Formula; Symmetry; System; Functional; Calculated largest energy gap near the Fermi level [eV]; Calculated HOMO-LUMO energy gap ΔEHL [eV]; experimental value
chalcopyrite ZnGeAs2; -; Bi-for-As substitution (Bi_{As}), 1-in-16 replacement; GW (G0W0@HSE06); 0.956; 0.956; undoped ZnGeAs2 (chalcopyrite, I-42d): band gap = 1.15 eV (at Γ)
InGa2AlAs4; Pmm2; -; evGW@r²SCAN; 1.360; 1.360; -